First-principles data

formula, system, method, remark, result
clean monoclinic ZrO₂(1̄11), "ordered monolayer of the phosphonic acid C8H19O3P (R-PO(OH)2 → RPO3H* + H*, R = octyl, H* on a surface anion), molecules packed at 4.51 per nm², 2 to a cell", rev-vdW-DF2, "this kind of calculation missed its lab check; a proton has passed between the heads, so the equation gives their average form", "film thickness from the topmost atom of the uncoated substrate to the topmost atom of the monolayer, ignoring hydrogen 12.1 Å"
"P42/nmc-phase Hf₀.₅Zr₀.₅O₂ whose cation sites are 6.25% Ca and whose O sites are 3.12% vacant, the vacancies compensating the dopant", "epitaxially strained to the (111) plane of the polar phase at 0% biaxial strain, in its own lowest-energy orientation, single Hf₁₅Zr₁₅Ca₂O₆₂ SQS", r2SCAN+rVV10, "the tetragonal cell is distorted, and is tetragonal only on average", effective coordination number around Ca 6.7; mean bond distance of Ca to its bonded neighbours 2.361 Å; effective coordination number around Hf 6.5; mean bond distance of Hf to its bonded neighbours 2.125 Å; effective coordination number around Zr 6.8; mean bond distance of Zr to its bonded neighbours 2.160 Å
Si₃Ge (space group P-4m2) with substitutional P occupying 0.694% of the Si sublattice (2.5×10²⁰ atoms/cm³), "ordered alloy, periodic array of neutral dopants, site beside 4 Si, at the undoped r2SCAN lattice, site symmetry -42m, no spin-orbit coupling", TASK on r2SCAN geometries, "not checked against measurements; another form is close in energy, and other methods may prefer it", "dopant-induced VB edge shift (host-core reference) -0.016 eV; fraction of spectral weight preserved at the valence band edge 98 %; P contribution to the valence band maximum 0.3 %; CBM shift upon doping, with host-core alignment -0.027 eV; fraction of spectral weight preserved at the conduction band edge 100 %; projection of the CBM state onto P 0.5 %"
gas-phase dissociation WO2H(OiPr)⁺ → WO2H + OiPr⁺ (rearranged), -, ωB97M-V//ωB97X-D3(BJ), not checked against measurements, dissociation energy (T = 0 K) 0.21 eV